First-principles data

the reaction Ru(dmbd)* + O* → Ru* + CH3C(CH2)C(CH2)(CH3)O* on Ru(0001), dmbd: 2,3-dimethylbutadiene | RPBE//rev-vdW-DF2 (remark: this method puts whole depositions too far uphill) | surface reaction energy ΔE, each adsorbate in its own cell: 1.79 eV
Si0.5Ge0.5(100)-(2×1), with one F on each dimer atom, etch step F(g) → F (on the site's own Ge), with none of the surface's bonds parted (the first reaction of F• near the Ge-Ge back bond of (*Ge)2GeF2; once the site has reacted with 1 F2), 1.22 nm² cell | rev-vdW-DF2//r2SCAN+rVV10 (remark: not checked against measurements; its electronic state is in doubt; one random arrangement of the alloy) | reaction energy with the separated reactants as the zero of energy: -3.43 eV
gas-phase dissociation Ni(EtCp)F⁻ → NiF⁻ + EtCp | ωB97M-V//ωB97X-D3(BJ) (remark: not checked against measurements; the double hybrid and the other functionals disagree; a ground state's spin is unsure; an electronic state is unsure) | dissociation energy at 0 K: 3.28 eV
interstitially incorporated Rh in amorphous HfSiO4, net charge -1, mean of per-cell minimum-energy sites | r2SCAN (remark: this method missed its lab check; a learned potential made the glass) | dNN of Rh: 2.03 Å
Li2Pd3B (P4332), r2SCAN structure | r2SCAN | ρλ at constant λ: 23.0 ×10⁻¹⁶ Ω m²
V_O defect in amorphous In-Ga oxide, In/Ga = 1/2, 180-atom model no. 3, EF = E_CBM, chemical potential from ½O2 | r2SCAN (remark: a learned potential made the glass; not checked against measurements) | E_form,min + E_mig (long-range), charge +2: 3.37 eV
nitrogen-on-oxygen substitutional defect in InGaZnO4 (amorphous), charge -1, as a nitride ion, with N bonded to Ga at 1.92 Å, Zn at 1.97 Å, Ga at 2.03 Å, Zn at 2.05 Å | r2SCAN (remark: a learned potential made the glass) | highest harmonic wavenumber of the defect with the host atoms frozen: 650 1/cm | Bader effective charge of that N: -1.60 e
monoclinic HfO2 (P21/c, monoclinic), vacancy–N complex (V_{O}–N_{O}), charge 0, spin 1/2, on the O site with 4 Hf at a mean 2.20 Å and the O site with 3 Hf at a mean 2.08 Å, about C1 symmetry, nucleus: N with 4 Hf at 2.08 to 2.20 Å, part of the defect, 4.38 Å from the atom with the most spin | HSE06 (remark: the sign means little, as η is near 1) | ¹⁴N nuclear quadrupole coupling constant: 0.70 MHz | nuclear quadrupole coupling asymmetry η: 0.99